First-principles data

compound; space group; system; functional; remark; result
o-HfO2; Pca21; oxygen interstitial; HSE06; the host may rearrange around O_i(+2); total magnetic moment in charge state +2 0 Bohr magnetons
D024 TiPd3; -; (10-11)-oriented surface, top layer a half-occupied layer of Pd, then TiPd3; r2SCAN; -; electron work function 4.50 eV